With GGA-PBE, we obtain for tetragonal Hf₃CrC₂N₂ (P4mm) (+0.5% biaxial strain in the (001) plane) a volume of 11.7 Å³/atom.
Calculations on monoclinic InGaAl₂N₄ (Cm) (+1.2% uniaxial strain along [010]) with SevenNet-l3i5 (machine-learned potential) yield a volume of 12.2 Å³/atom.